tantalum nitride in No. 187, (10-10) cleavage through a layer of interstitial B, WC-type structure, 2.95 B per nm² or 1 per 4 primitive surface cells, neutral cell, cleaved between planes 1.70 Å apart, N-terminated on one side and Ta-terminated on the other by RPBE on rescaled r²SCAN geometries (remark: not checked against measurements; may be of another magnetic state) → W<sub>sep</sub>(with B) − W<sub>sep</sub>(pure) per B atom for rigid cleavage -1.77 eV, critical stress σ<sub>c</sub> for rigid cleavage, estimated at the r²SCAN peak-stress opening 52.5 GPa, relative shift of the maximum traction from the pure-crystal value, estimated at the opening of maximum traction in r2SCAN -5.0 %